Relaxed structures from a DFT study of O on Ge's site at the coherent twin boundary on (111) in Ge (Fd-3m)

They can include metastable forms and reference structures, such as a clean host or a free molecule. Learned potentials proposed many of the starting structures, and made any amorphous part.

A guest at one site (Ge239O), relaxed in r2SCAN:
240
Lattice="12.042 -6.9525 0 0 13.9049 0 0 0 32.7976" pbc="T T T"
Ge 6.004 -3.458 0.009
Ge 8.01 0.012 0.003
Ge 1.992 3.486 0.001
Ge 10.012 3.483 0.009
Ge 8.009 6.965 0
Ge 1.988 10.442 0
Ge 4 0.06 0.08
Ge 5.964 3.462 0.079
Ge 12.026 -6.939 2.45
Ge 9.991 -3.457 2.444
Ge 12.003 0.031 2.443
Ge 3.995 6.961 2.45
Ge 5.998 -3.452 2.465
Ge 7.998 0.017 2.457
Ge 1.948 3.511 2.461
Ge 10.002 3.485 2.465
Ge 8.017 6.969 2.452
Ge 1.988 10.432 2.452
Ge 3.996 0.061 2.581
Ge 5.961 3.464 2.579
Ge 11.994 -4.614 3.249
Ge 1.965 5.828 3.248
Ge 6.014 -1.144 3.32
Ge 10.008 -1.141 3.267
Ge 8.012 2.318 3.32
Ge 12.021 2.339 3.276
Ge 6.013 5.811 3.263
Ge 10.024 5.805 3.265
Ge 3.999 9.277 3.265
Ge 8.002 9.281 3.277
Ge 1.99 12.748 3.263
Ge 3.876 2.403 3.513
O 3.36 2.707 5.422
Ge 2.097 -1.076 5.702
Ge 10.02 -1.148 5.72
Ge 0.004 2.343 5.691
Ge 5.997 5.678 5.701
Ge 1.982 5.783 5.689
Ge 10.048 5.779 5.714
Ge 8.031 9.229 5.728
Ge 0.038 9.292 5.728
Ge 4.032 9.267 5.714
Ge 6.066 -1.1 5.769
Ge 7.995 2.249 5.77
Ge 2.154 1.351 6.391
Ge 3.917 4.42 6.386
Ge 4.07 -2.31 6.527
Ge 12.021 -2.305 6.522
Ge 5.863 1.246 6.503
Ge 8.05 4.583 6.526
Ge 6 8.037 6.538
Ge 2.04 8.1 6.541
Ge 10.064 8.087 6.539
Ge 0.059 11.645 6.539
Ge 8.028 -2.34 6.551
Ge 10.057 1.173 6.55
Ge 2.104 1.2 8.925
Ge 4.025 4.526 8.922
Ge 10.074 -5.812 9.01
Ge 4.042 -2.333 9.002
Ge 8.046 -2.337 9.02
Ge 6.092 1.116 8.961
Ge 10.061 1.152 9.02
Ge 0.004 4.632 8.996
Ge 8.055 4.617 9.002
Ge 2.041 8.085 9.012
Ge 6.039 8.084 9.008
Ge 0.031 11.584 9.009
Ge 6.042 -1.175 9.84
Ge 10.047 -1.168 9.838
Ge 2.042 -1.138 9.779
Ge 0.055 2.308 9.788
Ge 8.051 2.305 9.839
Ge 2.042 5.748 9.787
Ge 6.018 5.749 9.777
Ge 10.058 5.777 9.831
Ge 8.055 9.245 9.828
Ge 0.033 9.256 9.828
Ge 4.039 9.255 9.831
Ge 4.103 2.263 9.862
Ge 6.041 -1.173 12.291
Ge 10.055 -1.17 12.288
Ge 2.034 -1.147 12.252
Ge 0.037 2.304 12.258
Ge 4.04 2.302 12.308
Ge 8.05 2.307 12.29
Ge 2.038 5.769 12.257
Ge 6.023 5.764 12.251
Ge 10.056 5.78 12.284
Ge 0.026 9.262 12.283
Ge 4.036 9.258 12.285
Ge 8.048 9.251 12.282
Ge 10.062 -3.494 13.087
Ge 0.022 -0.008 13.092
Ge 4.035 -0.014 13.113
Ge 8.046 -0.011 13.107
Ge 2.029 3.463 13.105
Ge 6.043 3.463 13.113
Ge 10.058 3.464 13.107
Ge 0.029 6.937 13.087
Ge 4.032 6.936 13.092
Ge 8.034 6.929 13.084
Ge 2.03 10.434 13.085
Ge 6.043 10.414 13.107
Ge 8.036 6.937 15.55
Ge 10.055 -3.489 15.551
Ge 0.017 -0.007 15.554
Ge 4.028 -0.011 15.569
Ge 8.044 -0.009 15.564
Ge 2.021 3.468 15.564
Ge 6.038 3.47 15.569
Ge 10.053 3.468 15.565
Ge 0.021 6.941 15.551
Ge 4.028 6.941 15.554
Ge 2.024 10.429 15.55
Ge 6.037 10.417 15.565
Ge 8.046 -2.329 16.378
Ge 10.053 1.148 16.378
Ge 2.019 1.15 16.383
Ge 6.035 1.15 16.384
Ge 0.014 4.626 16.381
Ge 4.027 4.627 16.383
Ge 8.044 4.626 16.386
Ge 2.022 8.107 16.371
Ge 6.033 8.099 16.38
Ge 10.045 8.099 16.371
Ge 0.016 11.582 16.38
Ge 4.029 11.577 16.386
Ge 8.039 -2.324 18.839
Ge 2.014 1.154 18.843
Ge 6.03 1.154 18.843
Ge 10.046 1.153 18.839
Ge 0.008 4.63 18.842
Ge 4.022 4.631 18.843
Ge 8.038 4.631 18.845
Ge 2.016 8.109 18.835
Ge 6.029 8.104 18.841
Ge 10.041 8.104 18.835
Ge 0.01 11.584 18.84
Ge 4.022 11.581 18.845
Ge 2.014 -1.163 19.664
Ge 6.03 -1.165 19.66
Ge 10.042 -1.164 19.663
Ge 0.004 2.311 19.66
Ge 4.02 2.313 19.662
Ge 8.037 2.312 19.66
Ge 2.014 5.791 19.66
Ge 6.027 5.788 19.664
Ge 10.043 5.79 19.662
Ge 0.008 9.266 19.66
Ge 4.021 9.263 19.662
Ge 8.035 9.264 19.66
Ge 8.03 -4.636 22.119
Ge 2.008 -1.159 22.121
Ge 6.024 -1.159 22.118
Ge 10.037 -1.159 22.12
Ge 0 2.315 22.118
Ge 4.016 2.317 22.118
Ge 8.031 2.316 22.118
Ge 2.01 5.795 22.118
Ge 6.022 5.794 22.121
Ge 10.038 5.794 22.119
Ge 0.003 9.27 22.119
Ge 4.016 9.269 22.119
Ge 6.021 -3.477 22.943
Ge 10.035 -3.477 22.943
Ge 4.014 -0.001 22.942
Ge 8.028 0 22.945
Ge 2.006 3.476 22.94
Ge 6.021 3.476 22.942
Ge 10.035 3.476 22.943
Ge 0.001 6.952 22.943
Ge 4.014 6.953 22.949
Ge 8.028 6.951 22.944
Ge 2.008 10.428 22.944
Ge -0.001 13.904 22.949
Ge 6.015 -3.471 25.424
Ge 10.029 -3.473 25.424
Ge 4.006 0.004 25.422
Ge 8.02 0.004 25.427
Ge 12.037 0.004 25.424
Ge 2.001 3.48 25.421
Ge 6.014 3.481 25.422
Ge 10.027 3.479 25.424
Ge 4.008 6.961 25.432
Ge 8.021 6.956 25.424
Ge 12.032 6.954 25.432
Ge 2.001 10.433 25.424
Ge 8.021 -4.63 26.245
Ge 12.037 -4.631 26.249
Ge 6.012 -1.152 26.25
Ge 10.03 -1.155 26.246
Ge 4.007 2.322 26.246
Ge 8.019 2.324 26.25
Ge 12.036 2.322 26.245
Ge 2.002 5.797 26.249
Ge 2.001 -1.154 26.251
Ge 6.015 5.798 26.251
Ge 10.022 5.794 26.257
Ge 4.008 9.283 26.257
Ge 8.015 -4.627 28.701
Ge 12.031 -4.629 28.707
Ge 1.993 -1.151 28.709
Ge 10.022 -1.151 28.703
Ge 6.004 -1.147 28.708
Ge 4.001 2.325 28.702
Ge 8.01 2.326 28.708
Ge 12.028 2.325 28.701
Ge 1.996 5.8 28.707
Ge 6.007 5.802 28.709
Ge 10.011 5.794 28.718
Ge 4.002 9.291 28.718
Ge 10.021 -5.787 29.519
Ge 8.013 -2.308 29.517
Ge 12.03 -2.31 29.525
Ge 1.999 1.166 29.528
Ge 6.003 1.17 29.532
Ge 10.02 1.168 29.517
Ge 4.004 4.64 29.528
Ge 12.026 4.641 29.524
Ge 1.995 8.121 29.519
Ge 6.008 8.123 29.524
Ge 4.001 -2.291 29.553
Ge 7.999 4.635 29.553
Ge 3.996 -2.275 32.026
Ge 8.005 -2.303 31.973
Ge 12.021 -2.304 31.985
Ge 1.993 1.17 31.99
Ge 6 1.172 31.996
Ge 10.011 1.171 31.973
Ge 3.997 4.642 31.99
Ge 7.983 4.631 32.026
Ge 12.018 4.643 31.981
Ge 1.991 8.125 31.975
Ge 6.002 8.128 31.981
Ge 10.016 8.12 31.975
Ge 12.024 -6.942 32.794
Ge 10.009 -3.464 32.789
Ge 12.02 0.019 32.788
Ge 3.997 6.964 32.794

A guest at one site (Ge239O), relaxed in r2SCAN:
240
Lattice="12.042 -6.9525 0 0 13.9049 0 0 0 32.7976" pbc="T T T"
Ge 6.023 -3.464 0.003
Ge 10.046 -3.481 0.003
Ge 10.027 3.471 0.003
Ge 0.011 6.948 0.003
Ge 8.019 6.948 0.003
Ge 2.008 10.441 0.003
Ge 8.047 -0.011 2.447
Ge 4.015 0.284 2.405
O 4.018 2.321 2.399
Ge 2.251 3.336 2.404
Ge 5.781 3.337 2.402
Ge 12.024 6.942 2.446
Ge 4.015 6.974 2.447
Ge 10.11 -3.495 2.46
Ge 6.002 -3.402 2.46
Ge 9.962 3.457 2.459
Ge 0.055 6.899 2.46
Ge 7.975 6.899 2.459
Ge 2.028 10.504 2.46
Ge 8.029 -4.634 3.273
Ge 10.057 -1.17 3.278
Ge 2.039 -1.035 3.29
Ge 5.99 -1.035 3.289
Ge 0.123 2.283 3.29
Ge 7.908 2.285 3.289
Ge 2.098 5.706 3.289
Ge 5.933 5.706 3.289
Ge 10.015 5.782 3.278
Ge 0.001 9.27 3.273
Ge 4.015 9.295 3.278
Ge 4.012 2.315 5.48
Ge 8.027 -4.636 5.726
Ge 10.041 -1.163 5.731
Ge 2.012 -1.11 5.749
Ge 6.016 -1.11 5.748
Ge 0.045 2.297 5.749
Ge 7.983 2.298 5.748
Ge 2.047 5.765 5.748
Ge 5.981 5.764 5.748
Ge 10.029 5.79 5.731
Ge -0.001 9.269 5.726
Ge 4.014 9.277 5.731
Ge 10.048 -5.789 6.533
Ge 4.015 -2.304 6.536
Ge 8.019 -2.309 6.533
Ge 10.023 1.163 6.533
Ge 0.012 4.629 6.536
Ge 8.018 4.629 6.536
Ge 2.01 8.099 6.533
Ge 6.019 8.099 6.533
Ge 0.011 11.595 6.533
Ge 2.091 1.207 6.569
Ge 5.939 1.207 6.566
Ge 4.015 4.539 6.565
Ge 10.04 -5.791 9.016
Ge 4.014 -2.316 9.018
Ge 8.023 -2.314 9.015
Ge 2.014 1.163 9.039
Ge 6.013 1.163 9.037
Ge 10.03 1.161 9.015
Ge 0.001 4.634 9.018
Ge 4.014 4.625 9.036
Ge 8.027 4.634 9.018
Ge 2.007 8.105 9.015
Ge 6.021 8.105 9.015
Ge 0.005 11.59 9.015
Ge 8.027 -4.635 9.833
Ge 2.009 -1.158 9.845
Ge 6.017 -1.157 9.845
Ge 10.033 -1.159 9.834
Ge 0.002 2.319 9.846
Ge 8.024 2.318 9.845
Ge 2.007 5.789 9.845
Ge 6.02 5.79 9.844
Ge 10.035 5.794 9.834
Ge -0.001 9.269 9.833
Ge 4.013 9.268 9.834
Ge 4.013 2.317 9.873
Ge 8.028 -4.635 12.29
Ge 2.009 -1.161 12.299
Ge 6.02 -1.161 12.299
Ge 10.034 -1.158 12.291
Ge -0.001 2.32 12.299
Ge 4.014 2.318 12.316
Ge 8.029 2.32 12.298
Ge 2.005 5.793 12.298
Ge 6.024 5.793 12.298
Ge 10.037 5.795 12.291
Ge 0 9.27 12.29
Ge 4.014 9.268 12.291
Ge 10.032 -3.475 13.112
Ge 0.001 0 13.111
Ge 4.014 -0.002 13.121
Ge 8.027 0 13.111
Ge 12.039 0.001 13.112
Ge 2.005 3.477 13.121
Ge 6.022 3.477 13.121
Ge 10.037 3.478 13.112
Ge 4.014 6.951 13.111
Ge 8.03 6.953 13.112
Ge 2.007 10.426 13.112
Ge 6.02 10.426 13.112
Ge 10.033 -3.475 15.57
Ge 0 0 15.569
Ge 4.014 -0.003 15.575
Ge 8.028 0 15.569
Ge 12.04 0.001 15.569
Ge 2.005 3.478 15.576
Ge 6.024 3.478 15.576
Ge 10.037 3.477 15.569
Ge 4.014 6.952 15.569
Ge 8.03 6.953 15.569
Ge 2.007 10.427 15.57
Ge 6.021 10.427 15.569
Ge 10.035 -5.793 16.388
Ge 8.026 -2.318 16.388
Ge 12.039 -2.317 16.39
Ge 2.006 1.158 16.39
Ge 6.021 1.158 16.39
Ge 10.033 1.159 16.387
Ge 4.013 4.635 16.39
Ge 8.03 4.636 16.39
Ge 2.006 8.109 16.388
Ge 6.021 8.109 16.387
Ge 0.001 11.587 16.388
Ge 4.013 11.584 16.39
Ge 10.035 -5.793 18.844
Ge 8.027 -2.317 18.844
Ge 12.041 -2.317 18.847
Ge 2.007 1.158 18.847
Ge 6.021 1.158 18.847
Ge 10.034 1.159 18.844
Ge 4.014 4.635 18.847
Ge 8.029 4.636 18.847
Ge 2.007 8.11 18.844
Ge 6.021 8.11 18.844
Ge 0.001 11.587 18.844
Ge 4.014 11.586 18.847
Ge 8.027 -4.636 19.661
Ge 6.02 -1.16 19.664
Ge 10.033 -1.158 19.662
Ge -0.001 2.317 19.664
Ge 4.013 2.317 19.664
Ge 8.027 2.317 19.664
Ge 2.006 5.793 19.664
Ge 6.02 5.793 19.664
Ge 10.036 5.794 19.662
Ge -0.001 9.269 19.661
Ge 4.013 9.267 19.662
Ge 2.006 12.745 19.664
Ge 8.028 -4.635 22.115
Ge 2.007 -1.16 22.118
Ge 6.022 -1.159 22.118
Ge 10.034 -1.158 22.116
Ge -0.001 2.318 22.118
Ge 4.014 2.318 22.118
Ge 8.029 2.318 22.118
Ge 2.007 5.795 22.118
Ge 6.022 5.795 22.118
Ge 10.037 5.795 22.116
Ge 0 9.27 22.115
Ge 4.014 9.269 22.116
Ge 10.033 -3.475 22.937
Ge -0.001 -0.001 22.941
Ge 4.014 -0.002 22.938
Ge 8.028 -0.001 22.941
Ge 12.04 0 22.937
Ge 2.005 3.476 22.939
Ge 6.022 3.476 22.939
Ge 10.036 3.477 22.937
Ge 4.014 6.953 22.941
Ge 8.029 6.953 22.937
Ge 2.007 10.426 22.937
Ge 6.02 10.426 22.937
Ge 10.032 -3.475 25.414
Ge 4.014 -0.003 25.416
Ge 8.029 -0.001 25.42
Ge 12.039 0.002 25.414
Ge 2.005 3.477 25.416
Ge 6.023 3.477 25.416
Ge 10.038 3.477 25.414
Ge 4.014 6.954 25.42
Ge 8.031 6.954 25.414
Ge 12.041 6.952 25.42
Ge 2.007 10.425 25.414
Ge 6.021 10.425 25.414
Ge 8.029 -4.634 26.24
Ge 12.038 -4.633 26.235
Ge 6.023 -1.163 26.235
Ge 10.038 -1.159 26.243
Ge 4.015 2.318 26.23
Ge 8.034 2.319 26.235
Ge 2.004 5.797 26.235
Ge 6.026 5.797 26.235
Ge 10.034 5.793 26.243
Ge 0.001 9.27 26.24
Ge 4.015 9.273 26.244
Ge 2.007 12.742 26.235
Ge 8.028 -4.635 28.695
Ge 12.034 -4.635 28.688
Ge 6.025 -1.166 28.688
Ge 10.039 -1.161 28.701
Ge 4.014 2.317 28.681
Ge 8.036 2.318 28.688
Ge 2.002 5.8 28.688
Ge 6.025 5.801 28.688
Ge 10.031 5.791 28.701
Ge 0 9.27 28.695
Ge 4.014 9.275 28.701
Ge 2.003 12.739 28.688
Ge 4.015 -2.309 29.519
Ge 8.033 -2.32 29.518
Ge 2.001 1.155 29.48
Ge 6.028 1.155 29.481
Ge 10.041 1.156 29.518
Ge 0.008 4.631 29.519
Ge 4.014 4.643 29.481
Ge 8.022 4.631 29.519
Ge 12.038 4.632 29.518
Ge 2.008 8.117 29.518
Ge 6.022 8.117 29.518
Ge 10.031 8.109 29.518
Ge 2 1.155 31.928
Ge 6.028 1.155 31.928
Ge 4.015 4.643 31.929
Ge 4.014 -2.309 31.984
Ge 8.034 -2.319 31.978
Ge 10.039 1.154 31.978
Ge 0.007 4.632 31.983
Ge 8.023 4.632 31.983
Ge 12.037 4.634 31.977
Ge 2.009 8.117 31.978
Ge 6.019 8.117 31.978
Ge 10.032 8.107 31.977
Ge 0.002 0.001 32.786
Ge 4.015 0.034 32.754
Ge 8.028 0.001 32.787
Ge 2.036 3.46 32.753
Ge 5.995 3.461 32.752
Ge 4.015 6.952 32.787

A guest at one site (Ge239O), relaxed in r2SCAN:
240
Lattice="12.042 -6.9525 0 0 13.9049 0 0 0 32.7976" pbc="T T T"
Ge 6.023 -3.431 0.016
Ge 10.05 -3.444 0.006
Ge 0.012 0.036 0.013
Ge 8.018 0.036 0.014
Ge 10.021 3.508 0.005
Ge 2.006 10.474 0.016
Ge 4.015 0.129 0.237
Ge 12.024 0.033 2.445
Ge 2.267 3.624 2.35
Ge 5.76 3.625 2.352
Ge 4.014 7.032 2.446
Ge 8.048 6.985 2.445
Ge 6.047 -3.454 2.467
Ge 10.16 -3.462 2.463
Ge 0.029 0.013 2.47
Ge 7.999 0.013 2.47
Ge 9.91 3.49 2.462
Ge 1.98 10.45 2.467
O 4.014 3.149 2.681
Ge 4.013 0.187 2.811
Ge 8.096 -4.608 3.275
Ge 2.011 -1.152 3.322
Ge 6.017 -1.151 3.321
Ge 10.032 -1.141 3.273
Ge 0.216 2.34 3.263
Ge 7.813 2.341 3.263
Ge 11.974 2.345 3.276
Ge 10.04 5.811 3.273
Ge 2.017 5.88 3.266
Ge 6.013 5.881 3.266
Ge 4.014 9.321 3.278
Ge 4.016 2.014 5.415
Ge 10.035 -1.207 5.725
Ge 12.026 2.25 5.726
Ge 0.044 2.274 5.718
Ge 7.986 2.275 5.718
Ge 2.034 5.734 5.707
Ge 5.996 5.733 5.707
Ge 10.036 5.746 5.725
Ge 4.014 9.245 5.729
Ge 8.043 9.202 5.726
Ge 6.068 -1.232 5.764
Ge 1.962 12.672 5.765
Ge 4.015 4.414 6.359
Ge 2.031 1.089 6.546
Ge 6.003 1.089 6.546
Ge 10.007 1.111 6.53
Ge 0.013 4.596 6.527
Ge 8.018 4.596 6.527
Ge 2.019 8.058 6.536
Ge 6.01 8.056 6.535
Ge 10.065 8.065 6.529
Ge 8.055 -2.398 6.566
Ge 12.018 4.555 6.567
Ge 4.016 11.557 6.554
Ge 4.015 4.536 8.902
Ge 8.036 -2.367 9.035
Ge 2.021 1.113 9.026
Ge 6.008 1.112 9.025
Ge 10.025 1.12 9.011
Ge 0.002 4.6 9.006
Ge 8.027 4.6 9.006
Ge 12.035 4.585 9.035
Ge 2.009 8.066 9.013
Ge 6.02 8.066 9.012
Ge 10.046 8.073 9.011
Ge 4.015 11.543 9.029
Ge 6.023 -1.205 9.845
Ge 10.038 -1.197 9.84
Ge 0.008 2.282 9.83
Ge 4.014 2.273 9.848
Ge 8.02 2.281 9.83
Ge 12.038 2.266 9.841
Ge 2.032 5.733 9.793
Ge 5.997 5.734 9.792
Ge 10.032 5.756 9.841
Ge 4.014 9.225 9.839
Ge 8.031 9.219 9.841
Ge 2.004 12.7 9.844
Ge 6.024 -1.193 12.298
Ge 10.039 -1.191 12.294
Ge 0.004 2.285 12.289
Ge 4.015 2.286 12.302
Ge 8.025 2.286 12.288
Ge 2.022 5.751 12.263
Ge 6.007 5.751 12.263
Ge 10.033 5.761 12.293
Ge 0.001 9.23 12.295
Ge 4.015 9.234 12.293
Ge 8.029 9.231 12.294
Ge 2.006 12.712 12.298
Ge 10.036 -3.51 13.109
Ge 4.014 -0.033 13.112
Ge 8.03 -0.03 13.111
Ge 2.007 3.446 13.112
Ge 6.021 3.446 13.112
Ge 10.035 3.442 13.108
Ge 0.012 6.911 13.1
Ge 4.014 6.916 13.105
Ge 8.016 6.911 13.099
Ge 12.04 6.922 13.112
Ge 2.006 10.393 13.112
Ge 6.021 10.394 13.112
Ge 10.036 -3.499 15.568
Ge 4.014 -0.022 15.57
Ge 8.03 -0.02 15.569
Ge 2.006 3.456 15.571
Ge 6.022 3.456 15.571
Ge 10.035 3.454 15.568
Ge 0.007 6.926 15.562
Ge 4.014 6.928 15.566
Ge 8.021 6.926 15.562
Ge 12.041 6.932 15.569
Ge 2.007 10.406 15.569
Ge 6.021 10.406 15.569
Ge 8.028 -2.338 16.386
Ge 2.006 1.139 16.388
Ge 6.021 1.139 16.388
Ge 10.04 1.136 16.384
Ge -0.001 4.614 16.392
Ge 4.014 4.614 16.39
Ge 8.028 4.614 16.392
Ge 2.008 8.089 16.388
Ge 6.019 8.089 16.388
Ge 10.029 8.089 16.384
Ge 0 11.567 16.387
Ge 4.013 11.566 16.389
Ge 8.028 -2.326 18.845
Ge 2.007 1.15 18.847
Ge 6.021 1.15 18.847
Ge 10.038 1.149 18.845
Ge 4.014 4.626 18.849
Ge 2.007 8.101 18.847
Ge 6.02 8.101 18.847
Ge 10.032 8.101 18.845
Ge 0 11.578 18.845
Ge 4.014 11.578 18.847
Ge -0.001 4.626 18.851
Ge 8.028 4.626 18.851
Ge 12.04 -4.645 19.665
Ge 6.02 -1.167 19.666
Ge 10.032 -1.167 19.667
Ge 4.013 2.309 19.667
Ge 8.029 2.308 19.665
Ge 2.007 5.786 19.67
Ge 6.019 5.786 19.67
Ge 10.036 5.785 19.667
Ge 0 9.263 19.666
Ge 4.013 9.262 19.666
Ge 8.026 9.263 19.666
Ge 2.006 12.738 19.666
Ge 8.029 -4.629 22.122
Ge 2.008 -1.156 22.123
Ge 6.021 -1.156 22.123
Ge 10.033 -1.156 22.123
Ge 0 2.32 22.121
Ge 4.014 2.32 22.123
Ge 8.029 2.32 22.122
Ge 2.008 5.799 22.126
Ge 6.021 5.799 22.126
Ge 10.038 5.797 22.123
Ge 0 9.276 22.122
Ge 4.014 9.276 22.122
Ge 6.02 -3.471 22.949
Ge 10.036 -3.472 22.948
Ge 0.002 0.004 22.949
Ge 4.013 0.002 22.947
Ge 8.025 0.004 22.949
Ge 12.038 0.006 22.941
Ge 2.006 3.48 22.945
Ge 6.021 3.48 22.945
Ge 10.033 3.48 22.948
Ge 8.031 6.959 22.941
Ge 2.007 10.433 22.949
Ge 4.013 6.964 22.951
Ge 6.022 -3.458 25.43
Ge 10.039 -3.461 25.428
Ge 0.005 0.016 25.43
Ge 4.014 0.013 25.427
Ge 8.023 0.016 25.43
Ge 12.036 0.021 25.417
Ge 2.008 3.493 25.424
Ge 6.02 3.494 25.424
Ge 10.031 3.491 25.429
Ge 4.014 6.982 25.433
Ge 8.034 6.973 25.417
Ge 2.006 10.447 25.43
Ge 8.031 -4.615 26.249
Ge 10.034 -1.14 26.246
Ge 4.015 2.333 26.246
Ge 12.04 2.337 26.249
Ge 2.002 5.819 26.233
Ge 6.027 5.82 26.233
Ge 10.038 5.813 26.246
Ge 2.011 -1.142 26.259
Ge 6.019 -1.142 26.259
Ge 0.007 2.335 26.256
Ge 8.023 2.335 26.256
Ge 4.015 9.305 26.272
Ge 8.033 -4.605 28.705
Ge 2.009 -1.133 28.72
Ge 6.018 -1.132 28.72
Ge 10.031 -1.131 28.7
Ge 0.011 2.341 28.715
Ge 4.014 2.344 28.701
Ge 8.017 2.342 28.716
Ge 12.037 2.347 28.705
Ge 1.999 5.834 28.681
Ge 6.028 5.834 28.682
Ge 10.038 5.822 28.7
Ge 4.014 9.325 28.739
Ge 10.04 -5.765 29.523
Ge 8.031 -2.29 29.532
Ge 2.021 1.181 29.543
Ge 6.008 1.181 29.543
Ge 10.031 1.187 29.523
Ge 0.001 4.669 29.51
Ge 4.015 4.682 29.463
Ge 8.028 4.669 29.511
Ge 12.039 4.662 29.531
Ge 2.006 8.148 29.521
Ge 6.024 8.148 29.521
Ge 4.015 -2.253 29.597
Ge 4.014 4.696 31.9
Ge 10.05 -5.76 31.979
Ge 8.034 -2.282 31.993
Ge 12.035 -2.27 31.966
Ge 2.033 1.187 32.01
Ge 5.995 1.187 32.01
Ge 10.021 1.192 31.979
Ge 8.035 4.683 31.966
Ge 12.036 4.67 31.992
Ge 2.006 8.156 31.977
Ge 6.022 8.156 31.977
Ge 4.014 -2.21 32.091
Ge 2.025 3.533 32.718
Ge 6.005 3.533 32.719
Ge 12.037 0.045 32.791
Ge 4.015 6.996 32.784
Ge 8.036 6.998 32.791
